Calculated properties

ScZr2Pd9 [P4/mmm]
functional: DFT-r2SCAN
imaginary part of the interband dielectric function at 0.5 eV: 1.8
imaginary part of the interband dielectric function at 0.75 eV: 4.3
imaginary part of the interband dielectric function at 1 eV: 1.3
imaginary part of the interband dielectric function at 1.25 eV: 4.5
imaginary part of the interband dielectric function at 1.5 eV: 15
imaginary part of the interband dielectric function at 2 eV: 41

YAg2Sn3Se6 [C2/m, no. 12]
functional: r2SCAN+rVV10
imaginary part of the interband dielectric function at 3 eV: 17
imaginary part of the interband dielectric function at 5 eV: 8.9

Mg3PdSn [Pmma]
functional: DFT-r2SCAN
imaginary part of the interband dielectric function at 0.5 eV: 56
imaginary part of the interband dielectric function at 0.75 eV: 43
imaginary part of the interband dielectric function at 1 eV: 31
imaginary part of the interband dielectric function at 1.25 eV: 33
imaginary part of the interband dielectric function at 1.5 eV: 27
imaginary part of the interband dielectric function at 2 eV: 26

Sr2Au4Ga3Bi [P-4m2, no. 115]
functional: DFT-r2SCAN
imaginary part of the interband dielectric function at 3 eV: 9.6
imaginary part of the interband dielectric function at 5 eV: 6.0

La4SnPSe2 [P2/m, no. 10]
functional: r2SCAN+rVV10
imaginary part of the interband dielectric function at 0.5 eV: 4.1
imaginary part of the interband dielectric function at 0.75 eV: 3.7
imaginary part of the interband dielectric function at 1 eV: 6.1
imaginary part of the interband dielectric function at 1.25 eV: 8.3
imaginary part of the interband dielectric function at 1.5 eV: 8.2
imaginary part of the interband dielectric function at 2 eV: 6.6

Ti5NiIr4 [P4/mmm]
functional: DFT-r2SCAN
imaginary part of the interband dielectric function at 3 eV: 24
imaginary part of the interband dielectric function at 5 eV: 14

Ca3Ag9Al2 [Immm, no. 71]
functional: DFT-r2SCAN
imaginary part of the interband dielectric function at 3 eV: 3.0
imaginary part of the interband dielectric function at 5 eV: 4.7

SnSbO4 [I41md]
functional: DFT-r2SCAN
imaginary part of the interband dielectric function at 3 eV: 0.40
imaginary part of the interband dielectric function at 5 eV: 2.4

SrNbO3 [R-3c, no. 167]
functional: DFT-r2SCAN
imaginary part of the interband dielectric function at 0.5 eV: 1.0
imaginary part of the interband dielectric function at 0.75 eV: 0.30
imaginary part of the interband dielectric function at 1 eV: 0.21
imaginary part of the interband dielectric function at 1.25 eV: 0.19
imaginary part of the interband dielectric function at 1.5 eV: 0.17
imaginary part of the interband dielectric function at 2 eV: 0.13

Zr2GaBi3 [P-4m2, no. 115]
functional: DFT-r2SCAN
imaginary part of the interband dielectric function at 3 eV: 26
imaginary part of the interband dielectric function at 5 eV: 9.2

Cu5AuZn2 [Pbam, no. 55]
functional: DFT-r2SCAN
imaginary part of the interband dielectric function at 0.5 eV: 120
imaginary part of the interband dielectric function at 0.75 eV: 32
imaginary part of the interband dielectric function at 1 eV: 14
imaginary part of the interband dielectric function at 1.25 eV: 7.4
imaginary part of the interband dielectric function at 1.5 eV: 4.6
imaginary part of the interband dielectric function at 2 eV: 4.5

Eu2BN2Cl [R-3m]
functional: DFT-r2SCAN
imaginary part of the interband dielectric function at 0.5 eV: 0.42
imaginary part of the interband dielectric function at 0.75 eV: 0.75
imaginary part of the interband dielectric function at 1 eV: 1.5
imaginary part of the interband dielectric function at 1.25 eV: 4.0
imaginary part of the interband dielectric function at 1.5 eV: 4.2
imaginary part of the interband dielectric function at 2 eV: 3.3

YVFe4 [F-43m]
functional: DFT-r2SCAN
imaginary part of the interband dielectric function at 3 eV: 13
imaginary part of the interband dielectric function at 5 eV: 6.7

La2Pd2Ga [Immm, no. 71]
functional: DFT-r2SCAN
imaginary part of the interband dielectric function at 3 eV: 8.9
imaginary part of the interband dielectric function at 5 eV: 9.0

HfTiMoAl [F-43m, no. 216]
functional: DFT-r2SCAN
imaginary part of the interband dielectric function at 0.5 eV: 20
imaginary part of the interband dielectric function at 0.75 eV: 21
imaginary part of the interband dielectric function at 1 eV: 43
imaginary part of the interband dielectric function at 1.25 eV: 49
imaginary part of the interband dielectric function at 1.5 eV: 34
imaginary part of the interband dielectric function at 2 eV: 20

Hf5Ru6Zn [Immm, no. 71]
functional: DFT-r2SCAN
imaginary part of the interband dielectric function at 3 eV: 19
imaginary part of the interband dielectric function at 5 eV: 14